DFT results

Ho<sub>4</sub>S<sub>3</sub> (space group R-3m), (01-18) surface plane
functional: r²SCAN
workfunction: 2.55 eV